Simulation summary

Formula; Space group; Case; Method; Remark; Result; experiment
SbTe(0001); P-3m1; -; r2SCAN+D4; -; ionization energy 4.44 eV; -
BaPt5; P6/mmm; interstitial H; r2SCAN+rVV10; -; "binding energy of one added H atom -0.08 eV; volume that one added H atom takes up 4.1 Å³; change of the cell's net moment with one H atom added 0.00 μB"; -
ThGeO4; I41/a; -; an optimally tuned hybrid (PBE-based, with a spin-orbit correction); -; calculated excess of the least direct gap over the band gap, by the optimally tuned hybrid 0.00 eV; -
Sr3Pt2; R-3; -; DFT (r2SCAN); -; volume 29.8 Å³/atom; -
PbBa2B6O12; R-3; -; an estimate of Ce³⁺'s light (r2SCAN+U ΔSCF and a learned potential's force constants); -; "estimated Stokes shift of Ce³⁺ 0.35 eV; estimated width of each of Ce³⁺'s two emission bands at 300 K 243 meV"; -
Cu3Mg2Si(10-10); P6_3/mmc; -; DFT (r2SCAN); -; work function 4.00 eV; -
pyrochlore Zr2Nd2O7; -; -; r2SCAN+rVV10; with most of the surface rearranged; "elongation of the equilibrium shape 1; flatness of the equilibrium shape 1; share of the equilibrium shape on its main form of face 100 %; mean surface energy of the equilibrium shape 1.49 J/m²; formation energy of a 5 nm particle -3.636 eV per atom; sphericity of the equilibrium shape 0.927"; -
α-SnPbF4; P4/nmm; -; rev-vdW-DF2; -; "density 6.77 g/cm³; energy above competing phases 12 meV/atom"; density 6.57 g/cm³ (tetragonal, X-ray density)